The H-O pair (H_{i}–O_{S}) in molybdenite (molybdenum disulfide) (P63/mmc) (2H polytype, at the measured lattice, charge +1, atom: Mo with 1 O at 2.17 Å and 5 S at 2.39 to 2.40 Å, 2.2 Å from the defect) was studied in HSE06 ΔSCF on r²SCAN geometries (remark: such values missed their lab check, which had only other elements), where its change in molybdenum 3d binding energy from its perfect-crystal value equals 0.66 eV.